Ga2AlAs3 (space group #6), point defect Va_As^0 (site 5 of 6), 24-atom host supercell
functional: PBE
average outward displacement of the defect's nearest neighbors: -0.125 Å
max. displacement of host atoms: 0.410 Å

Fe2CoNi (space group #123), (110) facet, slab thickness = 4.1 Å
functional: PBEsol
remark: doubtful: the cells may differ in a second way, such as a distortion that only some of them made, so their differences needn't come from the stated change
electronic density of states near the Fermi level (within about 0.2 eV): 0.726 states/eV per atom
spin polarization near EF: -58.91 %

zinc-blende CdTe (space group F-43m), (110) surface, 4.6 Å film
functional: HSE06@PBE
calculated electronic band gap: 2.7 eV
expt.: bulk CdTe (zinc blende, F-43m): band gap = 1.5 eV

Ti3CN2 (space group #164), point defect Hf_Ti (next to 6 N), 1 in every 12 substituted
functional: PW91
electronic density of states near the Fermi level (within about 0.4 eV): 0.371 states/eV per atom

Si7Ge (space group Cm), neutral Si-on-Ge antisite, 32-atom cell, Si-rich
functional: PBE
E_form: 0.1 eV

PbSnS2 (space group #26), (110) facet, slab thickness = 11.9 Å
functional: PBE
average nearest-neighbor distance ⟨dNN⟩: 2.679 Å
film thickness measured between the outermost atomic centers: 12.04 Å
shortest nearest-neighbor distance: 2.607 Å

ZnSnBi2 (space group #160), (11-20) facet, slab thickness = 4.7 Å
functional: PBE
average nearest-neighbor distance ⟨dNN⟩: 2.794 Å
film thickness measured between the outermost atomic centers: 3.238 Å
shortest nearest-neighbor distance: 2.727 Å

ordered ZnIn0.5Ga0.5AlO4 (space group #12)
functional: MACE-MPA-0+D3(BJ) (machine-learned potential)
ΔHf: -2.3 eV/atom